DFT results

crystal & case & functional & remark & result \\
\hline
wurtzite Al0.67Sc0.33N with 12.5% Lu on the cation sublattice & stress-free, one quasi-random Al26Sc16Lu6N48 cell & HSE06 & - & ε11^S (static, ⊥ c) 9.77; ε∥(0) for E ∥ c at fixed strain 14.64 \\
amorphous In-Ga-O with In:Ga = 1:5 & O atom (bonded to 1 In and 2 Ga; 3.09 Å from the defect) at an O vacancy holding one H (charge +1; as H on metal; the missing O was bonded to 3 Ga; nearest metals Ga at 2.0 Å, Ga at 2.2 Å, Ga at 2.7 Å, Ga at 3.0 Å and Ga at 3.3 Å) & LAK on r²SCAN geometries & such values missed their lab check; a learned potential made the glass; includes a lasting rearrangement of the glass & ¹⁷O C_Q 3.65 MHz \\
amorphous WO3 with 4.1 OH per nm² (a model of tungsten's native oxide), carrying the product of Mo(CO)6 → Mo(CO)5* + CO & H2 adsorbed, 1.46 nm² cell & transition-state theory on r²SCAN+rVV10 & not checked against measurements; one patch of a glass that a learned potential made; the precursor's own reaction is doubtful & Ea(molecular desorption, 250 °C) in the Arrhenius rate law 0.01 eV; log10 of the pre-exponential factor for molecular desorption in s⁻¹ at 250 °C 12.8; log10(k_des/s⁻¹) for molecular desorption at 150 °C 12.7; log10(k_des/s⁻¹) for molecular desorption at 250 °C 12.7; log10(k_des/s⁻¹) for molecular desorption at 350 °C 12.7; log10(k_des/s⁻¹) for molecular desorption at 450 °C 12.7 \\
alpha-aluminium oxide & C on the Al site (C_{Al}), neutral, 1 unpaired electron, C relaxed off the site, averaged over directions & r²SCAN + T-matrix and Boltzmann transport & this method missed its lab check; leaves out scattering by the defect's spin or reorientation & κ_lat(300 K) at a defect concentration of 1×10¹⁷ cm⁻³ 39.5 W m⁻¹ K⁻¹; κL at 300 K with 1 × 10¹⁸ defects/cm³ 39.4 W m⁻¹ K⁻¹; lattice heat conductivity for 1 × 10¹⁹ defects per cubic centimeter at 300 K 38.6 W m⁻¹ K⁻¹; phononic thermal conductivity at 300 K with 1 × 10²⁰ defects per cubic centimeter 33.2 W m⁻¹ K⁻¹; κL at 300 K with 1 × 10²¹ defects/cm³ 20.4 W m⁻¹ K⁻¹ \\